First-principles data

reaction Ru(C2H5)Cp(CO)2* + O* → Ru(C2H5)(CO)2* + cyclo[CH(O)CHCHCHCH]* on Ru(10-15) precovered with 5.9 O per nm², 1.69 nm² cell
functional: RPBE//rev-vdW-DF2
remark: the layer rearranges into a higher form than its reference, and a lower one may exist; the barrier may be far too high, as the path may not begin at the reactant's lowest pose; the search may have missed a lower arrangement of the layer; a lower path, on which other bonds change too, may exist; the barrier may be too low, as DFT didn't follow the whole path; a lower path may have been missed; DFT didn't follow the whole path
transition-state energy relative to the separately adsorbed reactants: 2.11 eV

reaction Rh(C2H4)2(Cp)* + O* → Rh(cyclo[CCHCHCHCH])(C2H4)2* + OH* on Rh(211) precovered with 7.9 O per nm², 1.78 nm² cell
functional: RPBE//rev-vdW-DF2
remark: the layer rearranges into a higher form than its reference, and a lower one may exist; an adsorbate's ring lies on the surface, and has nearly left its metal; an adsorbed state may be short-lived
transition-state energy relative to the separately adsorbed reactants: 1.40 eV

step from cyclo[CCCH2CH2CCH(O)CH2CH2]* and O* (initial state) to cyclo[CCCH2CH2CH(O)CCH2CH]* and OH* (final state) on the Ir(100) facet
functional: r2SCAN+rVV10//rev-vdW-DF2
remark: the same calculation in rev-vdW-DF2 missed its lab check
transition-state energy relative to the separately adsorbed reactants: 1.71 eV